Relaxed structures from a DFT study of interstitial O near the interface of SiO2 on the polar faces of Al0.25Ga0.75N

They can include metastable forms and reference structures, such as a clean host or a free molecule. Learned potentials proposed many of the starting structures, and made any amorphous part.

A periodic cell (Al20Ga59H6N75O74Si33), relaxed in r2SCAN:
267
Lattice="11.4786 0 0 -0.4415 11.4701 0 0.8757 -0.6175 24.9292" pbc="T T T"
N 8.511 7.151 0.449
N 2.275 8.83 0.4
N 4.635 11.08 0.53
N 3.258 5.682 0.624
N 9.397 4.145 0.666
N 6.262 4.841 0.656
N 0.166 6.43 0.683
N 5.423 7.917 0.651
N 1.027 3.381 0.843
N 10.75 9.554 0.839
N 7.795 10.345 0.792
N 1.879 0.4 0.856
N 10.375 1.123 0.92
N 7.228 1.887 0.857
N 4.131 2.691 0.94
Ga 4.064 9.326 1.103
Ga 8.022 5.391 1.233
Al 5.002 6.086 1.219
Ga 1.929 7.012 1.24
Ga 10.301 7.696 1.224
Ga 7.271 8.525 1.202
Ga 6.793 0.073 1.337
Ga 3.746 0.844 1.295
Ga 11.148 4.689 1.328
Al 1.047 10.054 1.282
Ga 9.013 2.383 1.399
Ga 2.779 3.967 1.415
Al 9.485 10.85 1.432
Al 0.593 1.644 1.456
Ga 5.913 3.157 1.486
N 4.98 6.112 3.059
N 7.192 8.496 3.142
N 4.08 9.258 3.09
N 8.017 5.449 3.23
N 1.988 7.007 3.239
N 10.272 7.71 3.207
N 1.103 9.972 3.2
N 6.773 0.077 3.291
N 3.727 0.849 3.274
N 0.625 1.636 3.32
N 8.972 2.402 3.345
N 11.163 4.686 3.278
N 9.441 10.787 3.305
N 5.911 3.202 3.403
N 2.8 3.995 3.353
Al 5.408 7.95 3.375
Ga 1.951 0.321 3.876
Ga 10.32 1.118 3.929
Ga 4.12 2.653 3.938
Ga 1.028 3.433 3.944
Ga 9.38 4.213 3.921
Al 6.288 4.996 3.904
Al 3.298 5.751 3.893
Ga 0.173 6.477 3.868
Ga 8.492 7.226 3.877
Al 2.408 8.753 3.865
Ga 10.781 9.492 3.86
Ga 7.654 10.256 3.903
Ga 4.57 11.005 3.899
Ga 7.205 1.868 3.965
O 5.264 7.482 5.014
N 1.935 0.333 5.826
N 6.308 4.959 5.829
N 3.237 5.733 5.824
N 0.195 6.45 5.85
N 8.512 7.25 5.846
N 2.424 8.739 5.811
N 10.774 9.507 5.814
N 10.315 1.111 5.865
N 7.188 1.822 5.905
N 4.109 2.646 5.885
N 0.985 3.438 5.879
N 9.432 4.219 5.874
N 7.627 10.298 5.871
N 4.589 11.002 5.882
N 5.426 8.067 6.331
Al 1.944 6.975 6.43
Al 6.762 0.071 6.492
Ga 3.695 0.846 6.483
Ga 0.613 1.617 6.475
Ga 8.976 2.397 6.46
Ga 5.898 3.17 6.497
Ga 2.769 3.949 6.466
Al 11.178 4.696 6.455
Ga 8.061 5.463 6.525
Ga 10.307 7.733 6.46
Ga 1.054 10.023 6.46
Ga 9.433 10.783 6.452
Ga 4.984 6.151 6.636
Ga 7.263 8.529 6.618
Al 4.079 9.32 6.579
N 11.18 4.666 8.344
N 1.935 6.957 8.338
N 6.757 0.098 8.396
N 3.67 0.888 8.445
N 0.647 1.571 8.421
N 8.975 2.382 8.383
N 2.803 3.912 8.409
N 10.276 7.765 8.416
N 1.062 10.088 8.434
N 9.433 10.766 8.395
N 5.865 3.216 8.46
N 8.027 5.444 8.489
N 4.149 9.262 8.475
N 5.044 6.202 8.624
N 7.16 8.488 8.566
Ga 10.309 1.101 8.984
Ga 7.208 1.901 9.039
Al 4.113 2.675 8.962
Ga 1.025 3.384 9.046
Ga 9.413 4.164 9.029
Ga 0.123 6.461 8.954
Ga 2.356 8.749 8.976
Al 1.955 0.365 9.059
Ga 3.249 5.667 9.098
Ga 10.771 9.535 9.087
Ga 7.663 10.295 9.056
Ga 4.558 11.064 9.084
Al 6.324 4.928 9.19
Ga 8.528 7.228 9.156
Al 5.417 8 9.197
N 4.085 2.727 10.802
N 10.301 1.117 10.89
N 9.431 4.099 10.943
N 0.146 6.483 10.879
N 2.344 8.672 10.909
N 1.99 0.387 11.012
N 7.257 1.912 10.994
N 0.987 3.303 10.993
N 7.694 10.299 10.97
N 6.323 4.919 11.145
N 3.182 5.711 11.085
N 8.543 7.236 11.095
N 10.823 9.578 11.091
N 4.534 11.032 11.065
N 5.34 8.077 11.192
Al 1.857 6.943 11.259
Ga 3.799 1.005 11.542
Ga 11.194 4.667 11.531
Ga 6.794 0.12 11.568
Al 0.549 1.536 11.574
Al 9.023 2.365 11.574
Ga 5.821 3.075 11.608
Ga 1.171 10.055 11.606
Ga 9.438 10.834 11.565
Ga 2.737 3.874 11.689
Ga 8.165 5.398 11.698
Ga 7.219 8.539 11.722
Al 3.939 9.337 11.688
Ga 4.973 6.208 11.832
Ga 10.337 7.739 11.77
O 5.073 1.967 13.053
O 2.672 9.78 13.129
O 11.719 0.945 13.193
H 2.766 3.713 13.204
O 6.961 -0.049 13.338
O 9.32 2.128 13.267
O 11.407 5.137 13.27
H 10.588 7.864 13.277
O 8.712 5.235 13.405
O 7.531 8.915 13.49
O 4.992 6.021 13.658
O 9.1 11.032 13.774
Si 10.305 1.078 13.982
Si 7.513 10.41 14.076
Si 10.106 5.232 14.206
O 3.268 7.701 14.604
Si 5.216 2.27 14.661
Si 3.012 9.288 14.688
O 6.397 3.409 14.771
O 4.413 10.036 14.913
Si 4.131 6.364 14.975
O 3.746 2.725 15.16
O 10.177 4.002 15.244
O 10.112 6.554 15.182
O 2.985 5.239 15.259
O 10.638 1.456 15.516
O 5.615 1.017 15.587
O 6.928 10.473 15.597
O 1.167 3.226 15.705
Si 2.697 3.75 15.835
O 1.901 9.56 15.828
O 7.756 5.601 15.891
Si 5.379 10.914 15.87
Si 11.081 2.949 16.034
Si 7.128 4.085 16.064
O 5.028 6.607 16.345
Si 8.955 6.675 16.287
O 8.645 8.273 16.518
O 10.926 9.666 16.636
O 8.14 3.022 16.746
O 5.921 4.288 17.134
Si 0.97 9.401 17.161
Si 9.48 9.402 17.346
O 2.995 3.78 17.401
O 4.867 10.561 17.354
O 10.628 3.061 17.598
O 8.627 10.758 17.628
Si 5.583 5.78 17.665
O 9.469 6.183 17.744
O 1.075 7.935 17.892
Si 9.068 2.975 18.087
O 1.432 10.539 18.24
O 6.916 6.295 18.484
O 4.39 5.646 18.737
Si 3.134 4.616 18.754
O 9.889 8.919 18.843
Si 5.365 -0.454 18.904
O 8.873 1.597 18.886
Si 8.424 5.79 18.921
Si 8.472 0.044 18.958
O 1.826 5.545 18.956
O 4.482 0.898 19.111
O 8.573 4.177 19.073
O 6.896 -0.066 19.151
Si 1.38 7.069 19.256
Si 1.68 -0.362 19.761
O 3.391 3.445 19.823
O 4.449 9.729 19.788
O 2.09 1.19 19.953
O 2.597 7.823 20.002
Si 3.575 1.862 20.072
O 11.571 6.889 20.24
Si 9.955 9.848 20.183
O 11.184 10.886 20.183
O 8.893 6.517 20.28
O 8.65 10.779 20.266
Si 3.263 9.113 20.711
O 2.145 10.28 20.81
Si 10.191 7.13 21.035
O 10.054 8.721 21.317
O 4.321 1.888 21.5
O 5.776 -0.27 22.041
O 3.628 8.657 22.234
O 10.125 6.448 22.534
Si 5.24 1.14 22.57
O 6.159 8.638 23.132
O 5.357 4.154 23.178
O 2.747 4.726 23.217
O 1.513 7.32 23.217
O 6.454 1.9 23.338
O 8.794 4.087 23.316
O 11.49 4.257 23.272
O 10.199 1.898 23.369
O 7.417 6.251 23.355
O 8.235 -0.568 23.487
O 1.56 0.899 23.495
O 4.707 6.584 23.482
Si 2.657 8.387 23.524
Ga 6.048 10.385 23.477
Ga 1.189 5.567 23.648
Si 8.976 6.726 23.642
O 8.758 8.319 23.56
O 1.973 9.872 23.643
O 10.371 10.345 23.576
O 4.136 0.633 23.723
Ga 7.035 3.672 23.663
Si 10.211 3.446 23.772
Si 4.195 5.053 23.756
Si 6.163 7.228 23.791
Ga 11.295 0.589 23.868
Si 8.893 9.863 23.95
Si 2.715 -0.057 24.024
H 1.925 2.74 24.746
H 11.573 9.031 24.747
H 8.07 1.246 24.76
H 5.097 2.118 24.855

A periodic cell (Al20Ga59H6N75O74Si33, charge +1, net moment 1 μB), relaxed in r2SCAN:
267
Lattice="11.4786 0 0 -0.4415 11.4701 0 0.8757 -0.6175 24.9292" pbc="T T T"
N 2.276 8.863 0.406
N 8.466 7.177 0.479
N 4.61 11.059 0.572
N 9.388 4.156 0.667
N 6.233 4.887 0.731
N 3.271 5.729 0.731
N 0.109 6.452 0.656
N 5.407 7.937 0.662
N 1.863 0.427 0.845
N 1.012 3.396 0.824
N 10.734 9.57 0.827
N 7.768 10.322 0.834
N 10.358 1.134 0.918
N 7.211 1.903 0.861
N 4.13 2.689 0.933
Ga 8.021 5.405 1.238
Ga 1.858 7.074 1.167
Ga 10.257 7.723 1.205
Ga 4.077 9.299 1.189
Ga 6.777 0.083 1.333
Ga 3.73 0.841 1.287
Ga 11.137 4.706 1.31
Al 5.028 6.179 1.33
Ga 7.199 8.517 1.294
Al 1.027 10.084 1.254
Al 0.575 1.66 1.441
Ga 9 2.393 1.39
Ga 2.77 3.948 1.372
Al 9.467 10.86 1.422
Ga 5.902 3.169 1.492
N 1.893 7.088 3.138
N 8.025 5.452 3.235
N 4.993 6.218 3.248
N 10.238 7.743 3.191
N 4.091 9.224 3.21
N 1.075 10.018 3.177
N 6.764 0.091 3.292
N 3.718 0.856 3.271
N 0.618 1.665 3.31
N 8.966 2.412 3.34
N 2.804 4.004 3.332
N 11.166 4.703 3.267
N 7.133 8.486 3.253
N 9.428 10.806 3.299
N 5.903 3.208 3.411
Al 3.189 5.811 3.571
Ga 0.119 6.506 3.828
Al 2.353 8.802 3.838
Ga 10.764 9.518 3.846
Ga 1.938 0.348 3.864
Ga 10.316 1.132 3.916
Ga 4.123 2.649 3.932
Ga 1.028 3.453 3.929
Ga 9.388 4.213 3.911
Al 6.315 4.973 3.914
Ga 8.492 7.229 3.881
Al 5.403 7.983 3.861
Ga 7.648 10.277 3.902
Ga 4.567 11.02 3.904
Ga 7.207 1.871 3.961
O 2.861 6.15 5.348
N 1.937 0.368 5.817
N 6.405 4.938 5.819
N 0.115 6.482 5.821
N 8.501 7.246 5.845
N 5.405 7.993 5.792
N 2.369 8.817 5.784
N 10.764 9.525 5.803
N 10.32 1.112 5.855
N 7.209 1.823 5.902
N 4.163 2.555 5.879
N 1.015 3.45 5.873
N 9.481 4.199 5.864
N 7.624 10.307 5.866
N 4.617 10.968 5.877
N 3.619 5.376 6.19
Al 1.738 7.174 6.402
Ga 9.425 10.788 6.449
Al 6.772 0.076 6.488
Ga 3.721 0.77 6.487
Ga 0.598 1.616 6.478
Ga 8.992 2.392 6.461
Ga 5.928 3.158 6.504
Al 11.204 4.706 6.456
Ga 8.15 5.444 6.525
Ga 10.255 7.772 6.462
Ga 7.183 8.526 6.504
Al 4.135 9.236 6.459
Ga 1.028 10.086 6.461
Ga 2.776 3.676 6.568
Ga 5.286 6.268 6.651
N 11.212 4.658 8.34
N 1.959 6.946 8.251
N 6.775 0.095 8.387
N 3.691 0.862 8.443
N 0.663 1.566 8.422
N 8.996 2.376 8.382
N 10.295 7.767 8.41
N 4.195 9.21 8.374
N 1.08 10.086 8.427
N 9.453 10.76 8.386
N 5.885 3.215 8.46
N 2.824 3.859 8.467
N 8.066 5.431 8.479
N 7.151 8.476 8.471
N 5.129 6.239 8.589
Ga 0.137 6.453 8.948
Ga 2.398 8.749 8.931
Ga 10.322 1.089 8.992
Ga 7.232 1.892 9.043
Al 4.156 2.635 8.995
Ga 9.445 4.152 9.036
Ga 3.301 5.666 9.024
Ga 7.679 10.277 9.02
Ga 4.58 11.024 9.049
Al 1.974 0.359 9.072
Ga 1.027 3.368 9.085
Ga 8.534 7.232 9.121
Ga 10.791 9.535 9.094
Al 6.369 4.919 9.193
Al 5.451 8.016 9.204
N 4.118 2.705 10.818
N 10.323 1.104 10.893
N 9.46 4.09 10.945
N 0.183 6.477 10.864
N 2.38 8.665 10.86
N 7.718 10.276 10.935
N 2.015 0.377 11.017
N 7.28 1.898 10.992
N 1.009 3.291 11.019
N 3.224 5.709 11.006
N 4.553 11.006 11.034
N 6.348 4.906 11.135
N 8.558 7.231 11.059
N 10.848 9.57 11.089
Al 1.897 6.936 11.231
N 5.365 8.073 11.175
Ga 6.818 0.095 11.542
Ga 11.22 4.663 11.548
Ga 3.83 0.982 11.556
Al 0.57 1.518 11.591
Al 9.046 2.354 11.577
Ga 5.85 3.058 11.627
Ga 1.2 10.039 11.605
Ga 9.454 10.82 11.573
Ga 2.775 3.879 11.67
Ga 8.191 5.396 11.688
Ga 7.244 8.529 11.713
Al 3.96 9.323 11.68
Ga 4.999 6.199 11.814
Ga 10.355 7.731 11.753
O 5.09 1.942 13.057
O 2.667 9.751 13.105
O 11.73 0.916 13.2
H 2.833 3.808 13.189
O 6.964 -0.086 13.309
O 9.336 2.114 13.266
O 11.429 5.161 13.273
H 10.574 7.842 13.265
O 8.736 5.253 13.393
O 7.553 8.893 13.478
O 4.995 6.015 13.633
O 9.103 11.018 13.758
Si 10.316 1.062 13.987
Si 7.517 10.387 14.067
Si 10.124 5.24 14.209
O 3.288 7.698 14.584
Si 5.225 2.265 14.667
Si 3.007 9.279 14.683
O 6.404 3.407 14.762
O 4.394 10.058 14.894
Si 4.144 6.356 14.963
O 3.751 2.72 15.15
O 10.187 3.991 15.222
O 2.997 5.233 15.245
O 10.127 6.552 15.192
O 10.645 1.446 15.518
O 5.637 1.015 15.589
O 6.921 10.451 15.58
O 1.173 3.221 15.688
Si 2.702 3.747 15.829
O 1.894 9.537 15.821
O 7.771 5.594 15.884
Si 5.377 10.907 15.864
Si 11.088 2.944 16.028
Si 7.137 4.081 16.061
O 5.045 6.6 16.327
Si 8.963 6.671 16.293
O 8.645 8.268 16.515
O 10.924 9.66 16.638
O 8.149 3.017 16.739
O 5.926 4.284 17.125
Si 0.967 9.395 17.165
Si 9.479 9.396 17.348
O 4.867 10.551 17.346
O 2.989 3.784 17.395
O 10.635 3.066 17.589
O 8.622 10.751 17.625
Si 5.59 5.777 17.656
O 9.474 6.183 17.751
O 1.069 7.935 17.908
Si 9.075 2.972 18.083
O 1.435 10.54 18.234
O 6.921 6.288 18.482
Si 3.134 4.621 18.747
O 4.388 5.651 18.719
O 9.884 8.913 18.847
Si 5.367 -0.451 18.895
O 8.886 1.592 18.879
Si 8.428 5.785 18.926
Si 8.473 0.043 18.953
O 1.825 5.545 18.967
O 6.896 -0.059 19.142
O 4.481 0.899 19.1
O 8.578 4.172 19.07
Si 1.377 7.069 19.271
Si 1.679 -0.359 19.755
O 3.396 3.448 19.815
O 4.451 9.736 19.786
O 2.093 1.193 19.951
O 2.598 7.822 20.015
Si 3.579 1.865 20.062
Si 9.952 9.846 20.183
O 11.184 10.882 20.18
O 8.896 6.504 20.292
O 11.574 6.886 20.27
O 8.647 10.779 20.265
Si 3.264 9.121 20.704
O 2.145 10.285 20.807
Si 10.185 7.131 21.051
O 10.048 8.724 21.325
O 4.334 1.897 21.489
O 5.783 -0.256 22.06
O 3.635 8.682 22.234
Si 5.242 1.158 22.571
O 10.108 6.462 22.565
O 6.141 8.636 23.129
O 11.471 4.249 23.249
O 1.534 7.325 23.215
O 5.323 4.16 23.255
O 6.444 1.927 23.356
O 10.164 1.902 23.378
O 8.768 4.107 23.364
O 2.728 4.715 23.352
O 7.387 6.248 23.377
O 1.534 0.905 23.486
O 4.674 6.6 23.524
Si 2.667 8.407 23.517
Ga 6.01 10.373 23.497
O 8.193 -0.56 23.564
Ga 1.146 5.581 23.625
O 8.717 8.327 23.56
O 1.961 9.883 23.647
O 10.33 10.346 23.612
O 4.124 0.65 23.717
Ga 7.011 3.705 23.703
Si 8.944 6.74 23.661
Si 10.192 3.452 23.773
Si 4.185 5.076 23.839
Si 6.141 7.237 23.808
Ga 11.269 0.592 23.858
Si 2.701 -0.039 24.009
Si 8.854 9.855 23.986
H 1.905 2.76 24.727
H 11.549 9.051 24.735
H 8.049 1.259 24.764
H 5.118 2.107 24.848

A periodic cell (Al20Ga59H6N75O74Si33, charge +1, net moment 1 μB), relaxed in r2SCAN:
267
Lattice="11.4786 0 0 -0.4415 11.4701 0 0.8757 -0.6175 24.9292" pbc="T T T"
N 2.262 8.846 0.404
N 8.493 7.169 0.476
N 4.618 11.099 0.538
N 9.394 4.158 0.681
N 6.24 4.886 0.73
N 3.279 5.72 0.704
N 0.153 6.45 0.693
N 5.409 7.938 0.692
N 1.866 0.423 0.845
N 1.024 3.401 0.841
N 10.734 9.567 0.832
N 7.777 10.336 0.82
N 10.364 1.135 0.919
N 7.219 1.905 0.858
N 4.123 2.715 0.935
Ga 4.046 9.347 1.105
Ga 8.024 5.405 1.246
Ga 1.911 7.038 1.243
Ga 10.289 7.714 1.22
Ga 6.782 0.086 1.326
Ga 3.728 0.868 1.272
Ga 11.145 4.705 1.327
Al 5.008 6.149 1.331
Ga 7.242 8.523 1.253
Al 1.027 10.079 1.256
Al 0.582 1.663 1.441
Ga 9.007 2.394 1.395
Ga 2.772 3.983 1.418
Al 9.473 10.863 1.426
Ga 5.903 3.167 1.487
N 4.03 9.3 3.092
N 8.033 5.453 3.246
N 5.007 6.23 3.248
N 1.974 7.026 3.246
N 10.271 7.726 3.206
N 7.157 8.486 3.225
N 1.069 10.005 3.179
N 6.765 0.086 3.289
N 3.706 0.885 3.259
N 0.616 1.657 3.309
N 8.968 2.41 3.344
N 11.167 4.698 3.279
N 9.425 10.8 3.304
N 5.906 3.211 3.403
N 2.805 4.019 3.358
Al 5.36 8.054 3.514
Al 2.347 8.786 3.838
Ga 1.936 0.344 3.86
Ga 10.318 1.129 3.919
Ga 4.115 2.672 3.933
Ga 1.028 3.445 3.937
Ga 9.394 4.21 3.922
Al 6.323 4.978 3.916
Al 3.267 5.767 3.901
Ga 0.166 6.486 3.863
Ga 8.517 7.221 3.886
Ga 10.765 9.509 3.852
Ga 7.647 10.271 3.905
Ga 4.549 11.058 3.872
Ga 7.208 1.874 3.956
O 5.032 8.406 5.3
N 1.931 0.353 5.814
N 6.367 4.901 5.823
N 3.267 5.766 5.818
N 0.23 6.438 5.843
N 2.341 8.771 5.787
N 10.759 9.515 5.808
N 10.325 1.113 5.858
N 7.213 1.803 5.896
N 4.119 2.674 5.88
N 1.002 3.445 5.873
N 9.462 4.201 5.875
N 8.619 7.207 5.851
N 7.623 10.286 5.877
N 4.573 11.076 5.861
N 5.799 7.669 6.166
Al 1.95 6.991 6.425
Al 3.961 9.429 6.444
Al 6.765 0.069 6.488
Ga 3.676 0.891 6.48
Ga 0.615 1.63 6.476
Ga 8.992 2.389 6.462
Ga 5.924 3.123 6.497
Ga 2.77 3.956 6.465
Al 11.199 4.694 6.46
Ga 8.114 5.438 6.537
Ga 10.381 7.727 6.469
Ga 1.012 10.061 6.461
Ga 9.443 10.798 6.455
Ga 5.001 5.979 6.65
Ga 7.462 8.525 6.633
N 11.203 4.664 8.346
N 1.957 6.95 8.323
N 4.202 9.211 8.311
N 6.779 0.087 8.385
N 3.686 0.881 8.436
N 0.665 1.571 8.419
N 8.993 2.373 8.383
N 2.824 3.911 8.401
N 10.312 7.764 8.421
N 1.085 10.091 8.427
N 9.458 10.761 8.392
N 5.886 3.205 8.452
N 8.054 5.433 8.491
N 7.202 8.474 8.545
N 5.072 6.184 8.586
Ga 2.389 8.743 8.932
Ga 10.329 1.096 8.992
Ga 7.229 1.891 9.043
Al 4.133 2.668 8.961
Ga 9.442 4.15 9.037
Ga 0.15 6.454 8.966
Ga 4.58 11.041 9.037
Al 1.973 0.366 9.066
Ga 1.044 3.38 9.055
Ga 3.264 5.664 9.095
Ga 10.798 9.534 9.104
Ga 7.691 10.296 9.056
Al 6.357 4.91 9.193
Ga 8.572 7.209 9.165
Al 5.452 7.987 9.151
N 4.107 2.723 10.794
N 10.321 1.108 10.892
N 9.455 4.09 10.946
N 0.178 6.482 10.887
N 2.387 8.677 10.859
N 2.014 0.385 11.012
N 7.274 1.902 10.991
N 1.009 3.298 10.997
N 7.723 10.288 10.959
N 4.552 11.012 11.016
N 6.344 4.91 11.135
N 3.209 5.71 11.065
N 8.571 7.226 11.093
N 5.364 8.069 11.14
N 10.853 9.573 11.099
Al 1.891 6.951 11.248
Ga 6.813 0.103 11.549
Ga 3.827 0.997 11.537
Ga 11.218 4.662 11.543
Al 0.568 1.527 11.583
Al 9.043 2.356 11.578
Ga 5.838 3.063 11.612
Ga 1.207 10.049 11.609
Ga 9.463 10.827 11.589
Ga 2.762 3.872 11.686
Ga 8.187 5.388 11.7
Ga 7.241 8.529 11.706
Al 3.966 9.327 11.668
Ga 4.996 6.203 11.82
Ga 10.364 7.735 11.782
O 5.075 1.941 13.041
O 2.672 9.758 13.103
O 11.724 0.918 13.192
H 2.806 3.734 13.199
O 6.95 -0.083 13.316
O 9.329 2.111 13.268
O 11.415 5.138 13.277
H 10.594 7.861 13.292
O 8.72 5.222 13.404
O 7.532 8.893 13.476
O 5.007 6.03 13.64
O 9.097 11.016 13.755
Si 10.312 1.061 13.986
Si 7.506 10.387 14.067
Si 10.111 5.221 14.213
O 3.265 7.688 14.575
Si 5.213 2.255 14.656
Si 3.004 9.272 14.679
O 6.392 3.397 14.757
O 4.401 10.03 14.896
Si 4.136 6.355 14.96
O 3.741 2.706 15.146
O 10.178 3.981 15.236
O 2.996 5.221 15.23
O 10.113 6.542 15.185
O 10.643 1.437 15.517
O 5.619 1.001 15.574
O 6.918 10.452 15.583
O 1.167 3.215 15.694
Si 2.698 3.74 15.823
O 1.892 9.54 15.816
O 7.755 5.591 15.881
Si 5.37 10.898 15.864
Si 11.082 2.935 16.035
Si 7.123 4.076 16.055
O 5.025 6.603 16.331
Si 8.95 6.665 16.287
O 8.641 8.264 16.51
O 10.921 9.656 16.633
O 8.134 3.014 16.737
O 5.91 4.282 17.116
Si 0.965 9.392 17.159
Si 9.475 9.392 17.343
O 4.853 10.549 17.345
O 2.991 3.783 17.388
O 10.623 3.051 17.594
O 8.621 10.747 17.621
Si 5.577 5.775 17.654
O 9.462 6.176 17.745
O 1.069 7.931 17.898
Si 9.061 2.966 18.081
O 1.431 10.535 18.233
O 6.91 6.284 18.477
Si 3.126 4.615 18.744
O 4.381 5.645 18.723
O 9.88 8.908 18.842
Si 5.358 -0.461 18.896
Si 8.465 0.035 18.949
O 8.865 1.588 18.877
Si 8.416 5.78 18.92
O 1.815 5.538 18.956
O 6.89 -0.079 19.139
O 4.478 0.892 19.108
O 8.565 4.167 19.068
Si 1.371 7.062 19.261
Si 1.675 -0.368 19.755
O 3.382 3.441 19.81
O 4.443 9.725 19.787
O 2.089 1.183 19.956
O 2.591 7.81 20.011
Si 3.572 1.86 20.065
Si 9.947 9.841 20.178
O 11.179 10.875 20.178
O 8.885 6.502 20.285
O 11.563 6.884 20.253
O 8.643 10.774 20.261
Si 3.256 9.108 20.705
O 2.136 10.271 20.807
Si 10.178 7.126 21.039
O 10.037 8.718 21.32
O 4.326 1.904 21.492
O 5.783 -0.246 22.046
O 3.627 8.664 22.235
O 10.106 6.452 22.549
Si 5.241 1.165 22.57
O 5.338 4.166 23.234
O 1.509 7.327 23.217
O 6.142 8.649 23.174
O 11.48 4.267 23.282
O 2.742 4.721 23.32
O 6.448 1.926 23.355
O 10.175 1.913 23.385
O 8.778 4.117 23.375
O 7.395 6.254 23.391
O 8.221 -0.557 23.529
O 1.54 0.909 23.488
O 4.689 6.601 23.525
Si 2.653 8.397 23.518
Ga 6.032 10.401 23.48
O 8.736 8.321 23.571
O 1.966 9.881 23.647
O 10.351 10.347 23.602
O 4.127 0.651 23.718
Ga 7.018 3.705 23.702
Ga 1.175 5.582 23.655
Si 8.959 6.731 23.658
Si 10.202 3.46 23.788
Si 4.196 5.074 23.825
Si 6.15 7.237 23.827
Ga 11.276 0.596 23.858
Si 2.704 -0.041 24.009
Si 8.874 9.859 23.97
H 1.929 2.773 24.744
H 11.547 9.043 24.74
H 8.059 1.263 24.76
H 5.092 2.15 24.851
